Compound  Space group  Case  Theory  Remark  Result
2H-moly disulfide  -  substitutional Sr on the Mo site  r²SCAN+rVV10 with HSE06 band edges  not converged with the cell's size; a lower state may be missing  trap level Et − Ev (0/−1) 0.22 eV; trap depth Ec − Et (0/−1) 1.25 eV
HfCp(NMe2)3 adsorbed on Si0.5Ge0.5(100)-(2×1), with one H on each dimer atom  -  coverage 0.82 per nm², intact  HSE06-D3//r²SCAN+rVV10  not checked against measurements; one random arrangement of the alloy  energy of adsorption, negative when adsorption is favorable -0.82 eV
an isolated pair of neutral S and Re atoms  -  lowest electronic state found, relative to the separate atoms  scalar-relativistic LDA  not checked against measurements; lacks spin-orbit coupling, which matters here  E_int at R = 1 Å 121.1 eV; E_int at R = 1.1 Å 74.55 eV; E_int at R = 1.2 Å 45.98 eV; E_int at R = 1.3 Å 26.45 eV; E_int at R = 1.4 Å 13.93 eV; E_int at R = 1.5 Å 5.903 eV
Ge–Cl bond cleavage in Ge(OH)3-Cl by H3PO4 in aqueous solution  -  3 further explicit waters, etchant at 1 mol/L, associative path  ωB97M-V/SMD//B3LYP-D4  this method missed its lab check  free energy of activation ΔG_act (25 °C, max. rise from reactants or any prior minimum) 26.9 kJ mol⁻¹; lg(k/s⁻¹) per bond from Eyring theory at 25 °C and c(etchant) = 1 mol/L 8.1; log_10 of the per-bond second-order Eyring rate constant (M⁻¹ s⁻¹) at 25 °C in the dilute limit 8.1
non-crystalline In–Ga–Zn oxide with [In]:[Ga]:[Zn] = 1:3:6  -  Zn atom (bonded to 4 O at 1.92 to 2.02 Å), defect-free, quenched sample 2  HSE06 on r²SCAN geometries  such values missed their lab check; a learned potential made the glass; the sign means little, as η is near 1  ⁶⁷Zn C_Q -17.5 MHz
the gas-phase dissociative electron attachment e⁻ + SeH(vinyl) → Se(vinyl)⁻ + H  -  -  ωB97M-V//ωB97X-D3(BJ)  not checked against measurements  thermochemical threshold at 0 K 1.05 eV
GaN with dual cation substitution by Ca (4.17%) and Nb (2.08%) in the layered-hexagonal (h-BN-type) phase, layers held planar  -  stress-free, one quasi-random Ga45Ca2NbN48 cell  r²SCAN+rVV10  -  ECN(N) 3.6; average bond length lav of N 1.955 Å
hexagonal TiB2 (titanium diboride)  P6/mmm  neutral Ti monovacancy, rich limits set by the pure elements or spontaneous vacancies, ignoring other compounds  optB86b-vdW on r²SCAN geometries  not checked against measurements; may not be converged with the cell's size  E_f (Ti-rich) 5.27 eV; E_f (B-rich) 1.98 eV
Au_Ta in a-TaC  -  mean over sites  r2SCAN meta-GGA  not checked against measurements; a learned potential made the glass; some hops differ from the host atom's; some hops don't start from their lowest state; sites were chosen for an easy hop of the host's atom  Eb(solute–V_Ta), neighbouring pair, positive for attraction 0.77 eV
α-quartz silicon(IV) oxide  -  complex of substitutional As on the Si site and H at an interstitial site, charge +1, spin 1/2, about C1 symmetry, nucleus: As with 4 O at 1.71 to 2.20 Å, part of the defect and with the most spin  PBEsol on HSE06 geometries  this charge is never the stable one  CQ(⁷⁵As) -67.9 MHz; Voronoi atomic spin population ρ 0.365 electrons
cyclo[CH(SiI2)CHCHCHCH]* on Ru/Si-terminated CsCl-type RuSi(110)  -  -  rev-vdW-DF2  -  q_ads (Bader) -0.23 e; work function shift on adsorption at 1 adsorbate per 0.97 nm² -0.46 eV; maximum harmonic vibrational wavenumber of the adsorbate 3109 cm⁻¹
substitutional N at the O site in amorphous In2O3  -  at an O site originally bonded to In at 2.15 Å, In at 2.17 Å, In at 2.20 Å, In at 2.33 Å  HISS  a learned potential made the glass; not checked against measurements, and a related check on crystals missed; a single hole may be bound too weakly; one site in one model  trap depth Ec − Et (+1/0) 1.21 eV; trap depth Ec − Et (0/−1) 0.85 eV; trap level Et − Ev (+1/0) 1.63 eV; trap level Et − Ev (0/−1) 1.99 eV
rhombohedral ZnInGaO4 (IGZO)  R3m  substitutional Gd on the Ga site, with the pure elements as reservoirs  r²SCAN with HSE06 band edges  the guest's 4f shell is frozen; not checked against measurements  defect formation energy at mid-gap -2.67 eV; most stable charge state with the Fermi level at midgap 0.00 e
the reaction Mo((CH3)3CN)2(N(CH3)2)2* → Mo(CH3C(CH2)(CH3)N)((CH3)3CN)(N(CH3)2)2* + H* on Mo(110) precovered with 3.4 N(CH3)2 per nm²  -  1.75 nm² cell  harmonic transition-state theory on rev-vdW-DF2  this method missed its lab check on clean surfaces' barriers; the layer rearranges into a higher form than its reference, and a lower one may exist; may be too fast, as any rise to the separated fragments isn't counted  log10 of the forward rate constant in s⁻¹ at 200 °C -2.9; log10 of the forward rate constant in s⁻¹ at 300 °C -1.5; log10 of the forward rate constant in s⁻¹ at 400 °C -0.6; log10 of the reactive sticking coefficient at 300 °C, neglecting site blocking by the layer -16.5
the gas-phase dissociative ionization e⁻ + TaF5(NMe3) → TaF5 + NMe3⁺ + 2 e⁻  -  -  PBE0-D3(BJ)//ωB97X-D3(BJ)  not checked against measurements  thermochemical threshold at 0 K 8.89 eV
ZrO2 in the antipolar Pbca structure, dual-substituted on the cation sublattice with 6.25% Sc and 6.25% Nb  -  stress-free, one quasi-random Zr28Sc2Nb2O64 cell  r2SCAN meta-GGA  not checked against measurements  energy relative to the polar o-phase (Pca2_1) -7.4 meV per formula unit
F in an interstitial site of the Σ3 (111)[1-10] symmetrical tilt boundary in CsCl-structured RuAl  -  one solute atom per 0.62 nm²  DFT (PBEsol)  not checked against measurements; the fracture surfaces are metastable  effect of solute on work of separation, per solute atom, Rice-Wang (positive = cohesion-enhancing, negative = embrittling), ground-state solute site on either fracture surface -2.67 eV
gaseous SnMe3(NSi2H6)  -  name: (disilylamido)trimethyltin  PBE0-D3(BJ)//ωB97X-D3(BJ)  not checked against measurements; the ion is at best metastable  EA_ad 0.02 eV; anion VDE 1.80 eV
gaseous ZnEt2(NMe3)  -  name: diethyl(trimethylamine)zinc  ωB97M-V without VV10//ωB97X-D3(BJ)  not checked against measurements  α_iso (static, electronic) 18.8 Å³
the first transition state in the aqueous oxidation of the Si-Sb bond of SiH2(OH)-SbH2 (a cluster model of antimony-doped silicon) by peracetic acid  -  3 further explicit waters, etchant at 1 mol/L, multistep oxidation; at this point: Sb-O forms and O-O breaks  B3LYP-D4/C-PCM  -  Si–Sb_LG distance (LG: leaving group) 2.598 Å; magnitude of the unstable-mode frequency 518 cm⁻¹
gaseous GeBrI3  -  name: bromotriiodogermane  ωB97M-V//ωB97X-D3(BJ)  -  change in cation energy upon geometry optimization from the neutral structure (cation rearranges) -0.56 eV; anion relaxation energy (E_relaxed − E_neutral geometry) -0.86 eV
the reaction CH2N(CH2)CHC(CH2)O* → CH2NCHC(CH2)O* + CH2* on Cu(111)  -  -  harmonic transition-state theory on r²SCAN+rVV10//rev-vdW-DF2  the same calculation in rev-vdW-DF2 missed its lab check on barriers  log10 of the forward rate constant in s⁻¹ at 200 °C 1.3; log10 of the forward rate constant in s⁻¹ at 300 °C 3.5; log10 of the forward rate constant in s⁻¹ at 400 °C 5.1; log10 of the reverse rate constant in s⁻¹ at 300 °C, per site at unit coverages 5.0
gas-phase electron-impact dissociative ionization e + AlCl(NH3) → AlCl⁺ + NH3 + 2e  -  -  r²SCAN-D4//ωB97X-D3(BJ)  not checked against measurements  thermochemical threshold at 0 K 9.48 eV
hydroxylated (-111) face of monoclinic-phase HfO2 bearing 2.3 terminal and 2.3 bridging OH groups per square nanometer  -  C atom (in C3H5O2; bonded to 2 O and C) of reacted EtCOOH (split into C3H5O2 (on Hf) and H (on O)), coverage 0.76 per nm²  r²SCAN ΔSCF on r²SCAN+rVV10 geometries  its lab check passed, but had no case like this; other products may be lower; less sure, as electrons probably drifted into a level that the hole pulls down  C 1s BE (vs. E_vac of the adsorbate-free surface, one-point calibration to experiment) 293.77 eV
alpha-aluminum(III) oxide  -  H at an interstitial site, net spin 0 μB at charge +1 and 1 μB at charge 0  r2SCAN meta-GGA  one charge is never the lowest (negative U); this method missed its lab check  trap level Et − Ev (+1/0) 5.10 eV; trap depth Ec − Et (+1/0) 2.06 eV
non-crystalline In–Ga–Zn oxide with [In]:[Ga]:[Zn] = 4:2:3  -  O atom (bonded to 2 In and 1 Ga; 3.96 Å from the defect) at interstitial H (charge -1; as H on metal; nearest metals In at 1.9 Å, In at 1.9 Å, Ga at 2.8 Å, Ga at 2.9 Å and In at 3.2 Å)  HSE06 on r²SCAN geometries  such values missed their lab check; a learned potential made the glass; usually not the lowest form at this charge  NQCC C_Q for ¹⁷O 5.18 MHz
Bi on Ta's site in amorphous TaN  -  mean over sites  RPBE on r²SCAN geometries  not checked against measurements; a learned potential made the glass  E_f of the substitutional defect relative to bulk Bi and bulk Ta 4.48 eV
elementary step acac* + CH3OH* -> Hacac* + CH3O* on the Pt(111) surface  -  Hacac: acetylacetone (enol), acac: acetylacetonate  RPBE//rev-vdW-DF2  the top lies below the separated reactants or products  activation energy Ea (reference: reactants adsorbed separately) 0.35 eV
rutile TiO2 with 2 Al for Ti and 1 O vacancy in 16 formula units  -  lowest arrangement found, (001) film at +1% biaxial strain, space group Fmm2, the ideal rutile cell's axes a ≤ b, single domain at 0 K and fixed strain  DFT-LDA  the same calculation in r2SCAN+rVV10 missed its lab check; the rutile cell can't hold a distortion that may lower it; a very soft mode makes the permittivity uncertain normal to the film; functionals disagree over twofold along one direction; functionals disagree on whether it's polar; the cell is polar, so this may be a frozen ferroelectric's response; undoped rutile TiO2 comes out much too soft  lowest principal value of the static dielectric constant κ 66.3; intermediate principal static dielectric constant 163; static dielectric constant κ along the highest-permittivity principal axis 1260
first-formed intermediate of the etch step in which aqueous OH⁻ breaks the Si-N linkage of the silicon nitride model compound Si(NHSiH3)(NH2)2-NHSiH3  -  3 further explicit waters, etchant at 1 mol/L, associative path; at this point: adduct  B3LYP-D4/C-PCM  -  Si–N_LG distance (LG: leaving group) 1.771 Å; internuclear separation R(Si–O) of the new bond 1.846 Å; angle between the newly formed bond and the leaving-group bond 91 deg
gas-phase reaction chd → cyclo[CH2CHCHCHCHCH] + H  -  chd: 1,3-cyclohexadiene  ωB97M(2)//PBE0-D3(BJ)  -  enthalpy change for the reaction at 298 K 316.6 kJ mol⁻¹
substitutional S on one Si site 4.4 Å below the Si-terminated (112) surface of tetragonal MoSi2  -  -  rev-vdW-DF2  this method missed its lab check on pure metals  formation energy of substitutional S on the Si site relative to H2S(g) − H2(g) and Si(s) 0.70 eV